According to r2SCAN+rVV10, CrTa2Se2S4 in R3m has a N(EF) of 0.39 per eV per atom. At the r²SCAN level, V2TiHfGe2 in I4mm shows a N(EF) of 0.38 per eV per atom. At the r²SCAN level, Sn4CuRh3La2 in P-4m2 shows a N(EF) of 0.67 per eV per atom. At the r²SCAN level, Ti2IrB2 in P4/mbm shows a N(EF) of 0.42 per eV per atom. At the r²SCAN level, AlPd9V2 in P4/mmm shows a N(EF) of 0.58 per eV per atom. According to r²SCAN, Mg14YSi in Amm2 has a N(EF) of 0.39 per eV per atom. At the r²SCAN level, Zn2RhY3 in Cmmm shows a N(EF) of 0.55 per eV per atom. At the r²SCAN level, Ga2HfSc in P4/mmm shows a N(EF) of 0.63 per eV per atom. According to r²SCAN, Zn2Sc6CN in Fm-3m has a N(EF) of 0.77 per eV per atom. At the r²SCAN level, Al3Cu2NiZr2Hf in Amm2 shows a N(EF) of 0.44 per eV per atom. According to r²SCAN, CoZrP in P21/m has a N(EF) of 0.35 per eV per atom. According to r2SCAN+rVV10, Ti2Te3Se in Pm has a N(EF) of 0.34 per eV per atom. According to r2SCAN+rVV10, Bi4Y3Ca in P2/c has a N(EF) of 0.31 per eV per atom. At the r²SCAN level, Ga2InNi9 in P4/mmm shows a N(EF) of 0.57 per eV per atom. At the r²SCAN level, La2ScIr3Ge4 in P-4m2 shows a N(EF) of 0.57 per eV per atom. At the r²SCAN level, ZrY2CaN4 in P2/m shows a N(EF) of 0.011 per eV per atom. According to r2SCAN+rVV10, La4SbAs2Se in P2/m has a N(EF) of 0.28 per eV per atom. At the r²SCAN level, La4Ga3Ge in Pmm2 shows a N(EF) of 0.62 per eV per atom. At the r²SCAN level, bcc iron in Im-3m shows a N(EF) of 0.73 per eV per atom. According to r²SCAN, Mn2Au4Zn3 in C2/m has a N(EF) of 0.38 per eV per atom. At the r²SCAN level, NbTi3 in Amm2 shows a N(EF) of 1.15 per eV per atom. According to r²SCAN, BiZnPd6 in P4/mmm has a N(EF) of 0.73 per eV per atom. According to r2SCAN+rVV10, PtMn3Te8 in R-3m has a N(EF) of 0.40 per eV per atom. At the r²SCAN level, Zn3Sr2 in Cmce shows a N(EF) of 0.54 per eV per atom. At the r²SCAN level, Ca2Ag6Ga3 in P-62m shows a N(EF) of 0.40 per eV per atom. According to r²SCAN, AuPtMgY in F-43m has a N(EF) of 0.52 per eV per atom. According to r²SCAN, GaAgY2 in Fm-3m has a N(EF) of 0.57 per eV per atom. At the r²SCAN level, CaPt4Sb2 in P42/mnm shows a N(EF) of 0.42 per eV per atom. At the r2SCAN+rVV10 level, Sc4Cu3Te8 in Imm2 shows a N(EF) of 0.24 per eV per atom. At the r²SCAN level, Fe3Ni7Pd2 in C2/m shows a N(EF) of 0.87 per eV per atom. At the r²SCAN level, InSr3 in P4/mmm shows a N(EF) of 0.72 per eV per atom. At the r²SCAN level, Ti3As2 in Pnma shows a N(EF) of 0.48 per eV per atom.